Calculated properties

a Ga vacancy near the interface of SiO2 on GaN(1-100), 6.3 Å into the GaN from interface 1, at a site bonded to 4 N / TASK (remark: one site in one model; the same calculation in HSE06 missed its lab check) / E(0/-1) − EV, with EV of GaN: 0.93 eV / E(-1/-2) − EV, with EV of GaN: 1.35 eV / E(-2/-3) − EV, with EV of GaN: 1.87 eV
Ga vacancy with 2 extra H atoms near the Al2O3/GaN(0001) interface, depth 3.4 Å in the GaN, Ga-polar (0001) face against Al2O3, interface 1 / HSE (remark: one site in one model; includes a wider rearrangement of the stack; this method missed its lab check) / E(+3/+2) − EV, with EV of GaN: 0.95 eV / E(+2/-1) − EV, with EV of GaN: 1.25 eV